DFT results

formula	space group	functional	remark	E$_{mix}$ (ref. CdZnPbO$_4$ and CdZnGeO$_4$, both Pmma) [meV atom⁻¹]
Cd$_2$Zn$_2$PbGeO$_8$	Pmm2, no. 25	MACE-MPA-0+D3(BJ) (machine-learned potential)	doubtful: the cell and its end members may not have kept one structure	18.49